DFT-r2SCAN run on Zr4Pd5In in P4/mmm, +2% uniaxial strain along [110] finished: average lateral strain = -0.824 %
DFT-HSE06 run on KNbO3 in Pm-3m, no. 221, +1% uniaxial strain along [001] (remark: doubtful: two programs disagree under PBEsol) finished: extinction coefficient k at 193 nm = 1.249
DFT-r2SCAN run on Nb3SiC in Cmcm, no. 63 finished: density of states within about 0.2 eV of the Fermi energy = 0.449 states/eV per atom
LAK run on Cs2ScI5 in P4/mmm, +1.5% uniaxial strain along [001] (remark: doubtful) finished: me* = 2.85 m_e
DFT-PBEsol run on Zn2SeS in P-4m2, no. 115 finished: E_form = -0.73 eV per atom
r²SCAN+D3(BJ) run on Mo6Al7 in R-3m, no. 166, +2% uniaxial strain along [0001], other dimensions held finished: theoretical VBM–CBM gap = 0.00 eV
DFT-HSE06 run on SrScIr2Ga2 in P-3m1 finished: theoretical VBM–CBM gap = 0.00 eV
DFT-r2SCAN run on Ni2AuIn in P4/mmm, no. 123 finished: V/N = 14.5 Å^3/atom